{"formula": "β-gallium(III) oxide", "case": "gallium-magnesium pair (Ga_i–Mg_Ga), most stable geometry for each charge state", "xc": "DD-r²SCAN", "remark": "not checked against measurements", "defect relaxation volume for q = 0 [Å3]": 23.0, "dE_f/dε for biaxial strain in the (001) plane, tension positive, q = 0 [meV/%]": -139, "formation energy change per unit tensile strain under [100] uniaxial stress, defect charge 0 [meV/%]": -100}
{"formula": "α-cristobalite SiO2(101) with 4.9 Q3 silanols (single Si-OH) per nm²", "case": "reaction O-Sb(NMe2)2* + H2S → O-Sb(NMe2)(SH)* + HNMe2 (co-reactant's ligand exchange; following O-H* + Sb(NMe2)3 → O-Sb(NMe2)2* + HNMe2; the grafted Sb is bonded to one O of the surface), 1.63 nm² supercell", "xc": "transition-state theory on ωB97M-V//r²SCAN+rVV10", "remark": "r2SCAN+rVV10 missed its lab check on barriers", "log k (base 10, s⁻¹) referenced to the adsorbed state, T = 300 °C": 8.3, "log k (base 10, s⁻¹) referenced to the adsorbed state, T = 400 °C": 8.8}
{"formula": "clean Ru(0001)", "case": "band of the umbrella of CH3 bonded to two Ru (mixed with the antisymmetric deformation of CH3 bonded to two Ru; one mode per cell) at the reacting site after the step AlMe3 → AlMe2* + Me*, 1.0 nm² surface cell", "xc": "r²SCAN+rVV10", "remark": "not checked against measurements; the product may have lower forms", "I_IR per cell (E ⊥ surface) [km/mol]": 2.8}
{"formula": "interstitial O near SiO2 on polar GaN faces", "case": "5.1 Å into the GaN from interface 2, the N face, (000-1), of GaN against SiO2, bonded to 4 Ga at charge +2, bonded to 3 Ga at charge -2, Fermi level at the VBM of GaN, against O2 molecules", "xc": "DFT (r2SCAN)", "remark": "one site in one model; includes a wider rearrangement of the stack; the defect moves or rebonds away from this site; not checked against measurements", "defect formation energy E_f for q = +2 [eV]": -0.54, "defect formation energy E_f for q = +1 [eV]": 0.52}
{"formula": "polar orthorhombic (Pca21) ZrO2 with Ca on 6.25% of the cation sites and W on 6.25% of the cation sites", "case": "stress-free, one quasi-random Zr28Ca2W2O64 cell, lowest unconstrained path found for polarization reversal in 32 formula units", "xc": "DFT-PBEsol", "remark": "not checked against measurements", "polarization switching barrier [meV per formula unit]": 16.1}
{"formula": "RuAl (ruthenium aluminide)", "sg": "#221", "case": "step kink (step edge ∥ [1-11]) on the (110) surface, unreconstructed vicinal (6 5 -2), kink separation 8.6 Å, terrace width 8.0 Å, kink Al excess of +0.5 atoms relative to crystal and terraces, Ru atom of coordination 9 (neighbours within 3.09 Å)", "xc": "DFT-PBEsol", "displacement u_⊥ from the bulk lattice site (normal to the vicinal plane, positive outwards) [angstrom]": -0.07, "average change from bulk in the lengths of bonds to neighboring atoms [%]": -1.0, "centre of the occupied d band (ε_d − E_F) [eV]": -1.82}
{"formula": "decomposition of surface-bound Ir(CH2CHCH2)3 to surface-bound Ir(CH2CHCH2)2(CH2CCH2) and H on Ir(111) with 3.1 coadsorbed CH2CHCH2 per nm²", "case": "supercell area of 1.61 nm²", "xc": "harmonic transition-state theory on optB88-vdW//rev-vdW-DF2", "remark": "the same calculation in rev-vdW-DF2 missed its lab check on clean surfaces' barriers; any barrier to entering the layer is left out; may be too fast, as any rise to the separated fragments isn't counted", "log10 of the reactive sticking coefficient at 300 °C, neglecting site blocking by the layer": -2.6}
{"formula": "clean Cu(110)", "case": "ordered monolayer of the amine C10H6F17N (R-NH2 → RNH2*, R = 1H,1H,2H,2H-perfluorodecyl)", "xc": "BEEF-vdW on rev-vdW-DF2 geometries", "remark": "this kind of calculation missed its lab check", "energetically most favorable coverage on a per-molecule basis (out of 2.79, 3.19 and 3.72) [molecules/nm²]": 3.72}
{"formula": "one H atom captured in an O vacancy in a-InAlZnO_x (In:Al:Zn = 3:1:2)", "case": "site average", "xc": "DD-PBE0", "remark": "a learned potential made the glass; not checked against measurements; in r2SCAN it would probably ionise first at some sites", "lowest single-jump barrier, M–H → M′–H, charge +1 [eV]": 1.36, "smallest single-jump barrier for metal-bonded H to form a hydroxyl group, charge state +1 [eV]": 1.04}
{"formula": "a shorted capacitor of wurtzite Al0.86B0.14N (0001) between Nb-ended NbN(111) electrodes", "case": "8 cation planes thick, ordered alloy with zigzag chains of the rarer cation, rock-salt NbN strained to fit the film, single domain", "xc": "RPBE on r²SCAN+rVV10 geometries", "remark": "the same calculation in HSE06 missed its lab check; an electrode reconstructed; an interface reacted", "electron barrier Φ_e at the interface with negative bound polarization charge [eV]": 1.72, "n-type SBH (polarization into the interface) [eV]": 2.13, "Φ_p (P pointing away from the interface) [eV]": 2.82, "hole Schottky barrier height with polarization pointing toward the interface [eV]": 2.41}
{"formula": "amorphous SiBCN containing 8 atomic percent hydrogen (modeled as Si28B24N54C8H10)", "case": "reaction Si-N + HBr → Si-Br + H-N of one molecule with one Si-N bond, one typical site, r(Si–N) = 1.67 Å, CN of attacked Si = 3 N + 1 C, CN of leaving N = 3 Si, θ(Si–N–Si) = 124°, 140° from the reacting bond", "xc": "PBE0-D3(BJ) on r²SCAN+rVV10 geometries", "remark": "the glass is a bond-switching model; this glass's gap and easiest reactions may be those of defects", "calculated E_g(Γ) before the molecule arrives [eV]": 3.82, "calculated Γ-point band gap of the supercell in the pre-reaction complex [eV]": 3.88}
{"formula": "α-gallium nitride", "case": "scandium-calcium pair (Sc_Ga–Ca_Ga), charge -1, atom: Ca with 4 N at 2.22 to 2.24 Å, part of the defect", "xc": "PBEsol ΔSCF on r²SCAN geometries", "remark": "such values missed their lab check, which had only other elements", "Ca 2p core-level binding energy shift relative to substitutional Ca on the Ga site in charge state -1 [eV]": 0.04}